First-principles data

PBEsol + Landauer transport gives the (30-32)[1-210] STGB in hcp Ti (remark: the same calculation in r2SCAN missed its lab check; may depend on the cell's size) a specific resistance of 1.78 fΩ m², a mean electron reflection probability of 53.0 % and an area-normalised Landauer conductance, G/A of 0.2981 ×10¹⁵ S/m².